When a Ga atom (bonded to 4 O at 1.85 to 1.91 Å) in a-Ga$_{2}$O$_{3}$ (no defects, quench #4) is calculated with LAK on r2SCAN geometries (remark: such values missed their lab check; a learned potential made the glass), the NQCC C_Q for Ga-71 is -9.5 MHz.
We ran r²SCAN on a Ga atom (bonded to 4 O at 1.82 to 1.85 Å) in underdense amorphous InGaZnO$_{4}$ of density 5.24 g/cm³ (no defects, quench #1) (remark: such values missed their lab check; a learned potential made the glass) and found that its NQCC C_Q for Ga-71 is 12.2 MHz and its quadrupolar asymmetry is 0.57.
When a Ga atom (bonded to 4 O at 1.79 to 1.89 Å) in amorphous In-Ga-Zn-O (In:Ga:Zn = 2:2:1) (no defects, quench #4) is calculated with LAK on r2SCAN geometries (remark: such values missed their lab check; a learned potential made the glass), the NQCC C_Q for Ga-71 is -12.7 MHz.
When a Ga atom (bonded to 4 O; to 5 O without the defect; 2.55 Å from the defect) at interstitial H (charge -1; as H on metal; nearest metals Ga at 1.6 Å, Ga at 2.5 Å, Ga at 2.8 Å, Ga at 3.0 Å and Ga at 3.3 Å) in Ga-Zn-O in the amorphous phase (Ga:Zn at. ratio 5:1) is calculated with HSE06 on r2SCAN geometries (remark: such values missed their lab check; a learned potential made the glass; usually not the lowest form at this charge), the NQCC C_Q for Ga-71 is -28.8 MHz.
When a Ga atom (bonded to 4 O; 3.60 Å from the defect) at an O vacancy holding one H (charge +1; as H on metal; the missing O was bonded to 1 In and 3 Zn; nearest metals Zn at 1.8 Å, In at 2.1 Å, Zn at 2.3 Å, Zn at 2.5 Å and Zn at 3.6 Å) in amorphous In-Ga-Zn oxide (In:Ga:Zn = 1:1:2) is calculated with HSE06 on r2SCAN geometries (remark: such values missed their lab check; a learned potential made the glass; the sign means little, as η is near 1), the NQCC C_Q for Ga-71 is -17.9 MHz.
We ran r²SCAN on a Ga atom (bonded to 5 O at 1.86 to 1.98 Å) in amorphous In-Ga-Zn-O (In:Ga:Zn = 1:4:1) (no defects, quench #1) (remark: such values missed their lab check; a learned potential made the glass) and found that its NQCC C_Q for Ga-71 is -19.1 MHz and its quadrupolar asymmetry is 0.86.
When a Ga atom (bonded to 4 O at 1.84 to 1.87 Å) in amorphous In-Ga-Zn-O (In:Ga:Zn = 5:1:3) (no defects, quench #4) is calculated with r2SCAN with semicore states (remark: such values missed their lab check; a learned potential made the glass), the NQCC C_Q for Ga-71 is -12.0 MHz.
When a Ga atom (neighbours O at 1.84, 1.88 and 1.93 Å; H at 1.59 Å; nearest metal Zn at 3.02 Å; 1.59 Å from the defect) at interstitial H (charge -1; as H on metal; nearest metals Ga at 1.6 Å, In at 2.2 Å, Zn at 2.5 Å, In at 3.4 Å and Ga at 3.5 Å) in amorphous In-Ga-Zn-O (In:Ga:Zn = 1:1:4) is calculated with LAK on r2SCAN geometries (remark: such values missed their lab check; a learned potential made the glass; usually not the lowest form at this charge; includes a lasting rearrangement of the glass), the NQCC C_Q for Ga-71 is 28.9 MHz and the quadrupolar asymmetry is 0.66.
When a Ga atom (bonded to 5 O at 1.85 to 2.16 Å) in amorphous In-Ga-Zn oxide (In:Ga:Zn = 3:1:1) (defect-free, quenched sample 2) is calculated with HSE06 on r2SCAN geometries (remark: such values missed their lab check; a learned potential made the glass), the NQCC C_Q for Ga-71 is -16.9 MHz.
When a Ga atom (neighbours O at 1.84, 1.86 and 1.90 Å; H at 1.53 Å; nearest metal Zn at 2.99 Å; 1.53 Å from the defect) at an O vacancy holding two H (charge 0; as two H on metals; the missing O was bonded to 1 In, 1 Ga and 1 Zn; nearest metals Ga at 2.2 Å, Zn at 2.2 Å, In at 2.3 Å, Zn at 3.3 Å and Zn at 3.5 Å) in amorphous In-Ga-Zn oxide (In:Ga:Zn = 1:3:6) is calculated with HSE06 on r2SCAN geometries (remark: such values missed their lab check; a learned potential made the glass), the NQCC C_Q for Ga-71 is -29.8 MHz and the quadrupolar asymmetry is 0.39.
When a Ga atom (bonded to 5 O; 3.96 Å from the defect) at an O vacancy holding two H (charge +2; as one H on metal and a hydroxyl; the missing O was bonded to 4 Ga; nearest metals Ga at 1.8 Å, Ga at 2.0 Å, Ga at 2.2 Å, Ga at 2.2 Å and Ga at 3.3 Å) in In-Ga-O in the amorphous phase (In:Ga at. ratio 1:2) is calculated with HSE06 on r2SCAN geometries (remark: such values missed their lab check; a learned potential made the glass; the sign means little, as η is near 1), the NQCC C_Q for Ga-71 is 23.5 MHz.
When a Ga atom (with a share of the trapped electrons; neighbours O at 1.87, 1.87 and 1.96 Å; nearest metal Ga at 2.50 Å; 1.51 Å from the defect) at an O vacancy (charge 0; the missing O was bonded to 3 Ga; nearest metals Ga at 1.5 Å, Ga at 1.7 Å, Ga at 2.5 Å, In at 3.0 Å and Ga at 3.3 Å) in In-Ga-O in the amorphous phase (In:Ga at. ratio 1:1) is calculated with r²SCAN (remark: such values missed their lab check; a learned potential made the glass; the sign means little, as η is near 1), the NQCC C_Q for Ga-71 is -18.9 MHz and the quadrupolar asymmetry is 0.90.